Calculated properties

crystal & space group & theory & CBM effective mass [mₑ] \\
\hline
K3AgMn2Cl8 & P-3m1 & r²SCAN+U+rVV10 & 0.55 \\
P4N4Cl8 (K form) & - & r²SCAN+rVV10 & 1.60 \\
Nd4Zr3O12 & P-1 & r²SCAN & 1.80 \\
TlAgPuTe3 & Cmcm & r²SCAN+rVV10 & 3.40 \\
Sr4Sb6O19 & I23 & r²SCAN & 0.40 \\
KNiAsO4 & R-3 & r²SCAN+U & 0.47 \\
Y2MgMnO6 & C2/m & r²SCAN+U & 5.90 \\
BeMnPaO5 & C2/c & r²SCAN+U & 4.00 \\
C12H8FeN10 & C2/m & r²SCAN+rVV10 & 5.90 \\
BaCu(SeO3)2 & P21/c & r²SCAN & 34.00 \\
Mg30ZnNiO32 & P4/mmm & r²SCAN+U & 28.00 \\
BaTaO2N & P4mm & r²SCAN & 0.53 \\
h-MgO & - & r²SCAN & 0.38 \\
Cs3HoY2S6 & C2/m & r²SCAN+rVV10 & 0.48 \\
beta-quartz GeO2 & - & r²SCAN & 0.41 \\
Pb(N3)Cl & P2_1/m & r²SCAN & 0.80 \\
Ba2VO(PO4)2 & C2/c & r²SCAN+U & 44.00 \\
C14H8CuN6O2 & P-1 & r²SCAN+rVV10 & 6.40 \\
Cd4ZnO5 & R3m & r²SCAN & 0.07 \\
Na3BiCl6 & R-3 & r²SCAN+rVV10 & 1.90 \\
RbNaNiP2 & Cmcm & r²SCAN & 1.30 \\
CaMn2O4 & I4_1/a & r²SCAN+U & 4.80 \\
NH4(H3PO4)(H2PO4) & P21/c & r²SCAN+rVV10 & 0.52 \\
DyMn2O5 & Pbam & r²SCAN+U & 4.60 \\
Ba4As2S & Fd-3m & r²SCAN+rVV10 & 0.44 \\
C26H22Br2N2O2 & P-1 & r²SCAN+rVV10 & 5.90 \\
K2Li2PaS4 & C2/m & r²SCAN & 6.60 \\
CsYCuCl5 & C2/c & r²SCAN+rVV10 & 1.00 \\
Na2InCrF8 & Cmmm & r²SCAN+U & 5.80 \\
K2NpW3O12 & R-3m & r²SCAN & 1.40 \\
C15H18N2O4S & P-1 & r²SCAN+rVV10 & 8.60 \\
CdZnO2 & Pmn2_1 & r²SCAN & 0.11 \\